DFT results

| Formula | Symmetry | Case | Functional | Theoretical bandgap [eV] |
|---|---|---|---|---|
| AgKF6 | R-3m, rhombohedral | at 1.5 GPa | PBEsol | 1.30 |
| PbSnIn8 | C2/m, monoclinic | -2.4% biaxial strain in the (010) plane, other dimensions held | HSE06 | 0.00 |